First-principles data

compound  case  method  remark  segregation energy from the film's middle (negative if favorable) [eV per Ce]
slab model of the orthorhombic Pca21 HfO2 (001) surface (free-standing, 6 cation layers)  polar axis c, 1×2 cell, with 2 × (OH⁻ added on the positive face and H⁺ added on the negative face), doped with 1 Ce for Hf per 52 Å² cell, dopants in the outermost cation layer at the polarization's positive face  r2SCAN+rVV10  this method missed its lab check; includes a lasting rearrangement of the host with the dopants in the middle  -0.916